{"formula": "Cu (100), bare", "case": "reaction Hf(NMe2)4 → C8H23HfN4* + H* (by C-H scission; Hf(NMe2)4 = tetrakis(dimethylamido)hafnium) at a full inhibitor layer of aniline (bound by aniline → C6H6N* + ½ H2; 3.9 per nm²), less one molecule per cell,, A = 1.01 nm² per cell", "xc": "r2SCAN+rVV10", "remark": "not checked against measurements; a product has no bond to the surface, and might desorb; the inhibitors move aside, over an unknown barrier", "reaction energy (from the separated reactants to the adsorbed products) [eV]": 0.06}
{"formula": "0.50 ML O/W(110) in the (2×1) phase (3-fold hollow sites)", "case": "reaction Hf(NMe2)4 → C8H23HfN4* + H* (by C-H scission, on the surface's metal atoms; Hf(NMe2)4 = tetrakis(dimethylamido)hafnium) at a full inhibitor layer of butanethiol (bound by BuSH → C4H9S* + ½ H2; 5.3 per nm²), less one molecule per cell,, A = 1.70 nm² per cell", "xc": "r2SCAN+rVV10", "remark": "not checked against measurements; a product has no bond to the surface, and might desorb; the reference layer relaxed to a lower form", "reaction energy (from the separated reactants to the adsorbed products) [eV]": 0.31}
{"formula": "bare cubic TaN(100), distorted", "case": "reaction Hf(OiPr)4 → Hf(OiPr)3* + OiPr* (Hf(OiPr)4 = tetraisopropoxohafnium), 1.54 nm² cell", "xc": "RPBE//r2SCAN+rVV10", "remark": "not checked against measurements; a structure isn't fully relaxed; its electronic state is in doubt; the ideal slab's distortion is peculiar to this cell", "reaction energy (from the separated reactants to the adsorbed products) [eV]": -0.33}
{"formula": "non-crystalline HfO2 with 6.7 surface OH groups per square nanometer", "case": "reaction O-H* + Hf(NMe2)4 → O-Hf(NMe2)3* + HNMe2 (Hf(NMe2)4 = tetrakis(dimethylamido)hafnium) at a full inhibitor layer of 1,2-ethanedithiol (bound by ethanedithiol + OH* → C2H5S2* + H2O; 3.3 per nm²), less one molecule per cell,, A = 1.19 nm² per cell", "xc": "rev-vdW-DF2//r2SCAN+rVV10", "remark": "not checked against measurements; one patch of a glass that a learned potential made", "reaction energy (from the separated reactants to the adsorbed products) [eV]": -1.24, "reaction energy (from the separated reactants to the separated products) [eV]": -1.26}
{"formula": "amorphous SiO2 with 4.1 OH per nm² after the reaction O-H* + CoCp2 → O-Co(C5H5)* + CpH", "case": "reaction Co(C5H5)* + H2 → CoH* + CpH, A = 1.45 nm² per cell", "xc": "optB88-vdW//r2SCAN+rVV10", "remark": "not checked against measurements; one patch of a glass that a learned potential made; the precursor's own reaction is doubtful; the slab has a lower form", "reaction energy (from the separated reactants to the adsorbed products) [eV]": -0.24, "reaction energy (from the separated reactants to the separated products) [eV]": 2.26, "desorption energy of the gaseous product [eV]": 2.51}
{"formula": "TiN(111) with a full monolayer of O at the next-layer N lattice sites and 1/3 ML H bonded to O", "case": "reaction O-H* + Ru(PhEt)(Et-chd) → O-Ru(Et-chd)(PhEt·H)* (Ru(PhEt)(Et-chd) = (1-ethyl-1,4-cyclohexadiene)(ethylbenzene)ruthenium), A = 0.93 nm² per cell", "xc": "RPBE//r2SCAN+rVV10", "remark": "not checked against measurements; the path runs on past a lower product", "reaction energy (from the separated reactants to the adsorbed products) [eV]": 1.89}
{"formula": "Si(100)-(2×1), with one H on each dimer atom, carrying the product of Mo(PhEt)2 → Mo(PhEt)* + PhEt (with further changes of bonds)", "case": "reaction MoH2(PhEt)* + H2 → MoH2(H2)* + PhEt, A = 1.18 nm² per cell", "xc": "rev-vdW-DF2//r2SCAN+rVV10", "remark": "not checked against measurements; a structure isn't fully relaxed; the precursor's own reaction is doubtful", "reaction energy (from the separated reactants to the separated products) [eV]": 2.83}
{"formula": "amorphous WO3 with 4.1 OH per nm² (a model of tungsten's native oxide), carrying the product of O-H* + Ru(dmbd)(CO)3 → O-Ru(CO)3(dmbd·H)*", "case": "reaction Ru(CO)3(dmbd·H)* + H2 → RuH(CO)3* + dmbd·H2, A = 1.46 nm² per cell", "xc": "HSE06-D3(BJ)//r2SCAN+rVV10", "remark": "not checked against measurements; one patch of a glass that a learned potential made; the gaseous product is hardly bound there", "reaction energy (from the separated reactants to the adsorbed products) [eV]": 0.08}
{"formula": "Ru(0001) with O adatoms occupying 25% of the hcp hollow sites in a (2×2) array", "case": "reaction Ru(EtCp)2 → C14H17Ru* + H* (by C-H scission, with the H going to the surface's O; Ru(EtCp)2 = bis(ethylcyclopentadienyl)ruthenium) at a full inhibitor layer of (dimethylamino)trimethylsilane (bound by SiMe3(NMe2) → SiC3H9* + C2H6N*; 1.1 per nm²), A = 1.76 nm² per cell", "xc": "optB88-vdW//r2SCAN+rVV10", "remark": "not checked against measurements; the inhibitors move aside, over an unknown barrier", "reaction energy (from the separated reactants to the adsorbed products) [eV]": 0.77}
{"formula": "4H-SiC(0001) with 1 ML of OH (one atop each surface Si)", "case": "reaction O-H* + RuCp2 → O-Ru(C5H5)* + CpH (RuCp2 = bis(cyclopentadienyl)ruthenium), A = 0.98 nm² per cell", "xc": "ωB97M-V//r2SCAN+rVV10", "remark": "not checked against measurements; on the hexagonally stacked one of this polytype's two terraces", "reaction energy (from the separated reactants to the adsorbed products) [eV]": 1.11, "reaction energy (from the separated reactants to the separated products) [eV]": 1.54, "desorption energy of the gaseous product [eV]": 0.43}
{"formula": "0.50 ML O/Mo(110) in the (2×1) phase (3-fold hollow sites)", "case": "reaction [C6H6N]* + HfCl4 → Cl* + [C6H6N]HfCl3* at a full inhibitor layer of aniline (bound by aniline → C6H6N* + ½ H2; 3.9 per nm²), A = 1.82 nm² per cell", "xc": "optB88-vdW//r2SCAN+rVV10", "remark": "not checked against measurements", "reaction energy (from the separated reactants to the adsorbed products) [eV]": -0.64, "reaction energy (from the separated reactants to the separated products) [eV]": 1.67}
{"formula": "hydroxylated monoclinic ZrO2(-111), with 4.5 bridging OH per nm², carrying the product of O-H* + Ru(dmpd)2 → O-Ru(dmpd)* + Hdmpd", "case": "reaction Ru(dmpd)* + H2 → RuH* + Hdmpd, A = 1.33 nm² per cell", "xc": "ωB97M-V//r2SCAN+rVV10", "remark": "not checked against measurements; a structure isn't fully relaxed; the precursor's own reaction is doubtful", "reaction energy (from the separated reactants to the separated products) [eV]": 3.29, "desorption energy of the gaseous product [eV]": 3.15}
{"formula": "Si0.5Ge0.5(100) with OH on the Si end and H on the Ge end of each dimer, placed on alternate sides of the row", "case": "reaction Mo(CO)6 → Mo(CO)5* + CO, A = 1.22 nm² per cell", "xc": "rev-vdW-DF2//r2SCAN+rVV10", "remark": "not checked against measurements; one random arrangement of the alloy", "reaction energy (from the separated reactants to the adsorbed products) [eV]": 0.26, "reaction energy (from the separated reactants to the separated products) [eV]": 0.48, "desorption energy of the gaseous product [eV]": 0.21}
{"formula": "OH-terminated a-MoO3 (4.1 OH/nm²) as a model for molybdenum native oxide", "case": "reaction C4H12NSi* + H2O → C4H13NOSi + H* at a full inhibitor layer of bis(dimethylamino)dimethylsilane (bound by SiMe2(NMe2)2 + H* → SiC4H12N* + C2H7N; 2.0 per nm²), A = 1.46 nm² per cell", "xc": "HSE06-D3(BJ)//r2SCAN+rVV10", "remark": "r2SCAN+rVV10 missed its lab check on layers' densities and losses; one patch of a glass that a learned potential made", "reaction energy (from the separated reactants to the separated products) [eV]": 1.03}
{"formula": "amorphous Al2O3 with 7.2 OH/nm² after Ru(chd)(CO)3 → Ru(chd)(CO)2* + CO", "case": "reaction Ru(chd)(CO)2* + H2 → Ru(chd)(CO)(H2)* + CO, A = 1.11 nm² per cell", "xc": "r2SCAN+rVV10", "remark": "not checked against measurements; one patch of a glass that a learned potential made; the slab has a lower form", "reaction energy (from the separated reactants to the adsorbed products) [eV]": 1.17, "reaction energy (from the separated reactants to the separated products) [eV]": 1.42, "desorption energy of the gaseous product [eV]": 0.25}
{"formula": "Co (0001), bare", "case": "reaction C4H7O* + H2O → butanal + OH* at a full inhibitor layer of butanal (bound by butanal → C4H7O* + ½ H2; 6.1 per nm²), A = 1.47 nm² per cell", "xc": "r2SCAN+rVV10", "remark": "this method missed its lab check on layers' densities and losses", "reaction energy (from the separated reactants to the adsorbed products) [eV]": 0.09, "reaction energy (from the separated reactants to the separated products, with the surface annealed) [eV]": 0.04}